Compound; System; Method; Remark; Mean length of the stretching bonds [Å]
SiO2 (amorphous, surface OH: 4.1 nm⁻²); band of the symmetric C-H stretch of CH2 bonded to C and Si (one mode per cell) at the reacting site after the step O-H* + O-Si(nPr)Cl2* → (O)2Si(nPr)Cl* + HCl (earlier: Si(nPr)Cl3 binds at O-H and loses Cl as HCl), supercell cross-section 1.5 nm²; PBEsol; "one small patch, and a learned potential made the glass; the product may have lower forms"; 1.108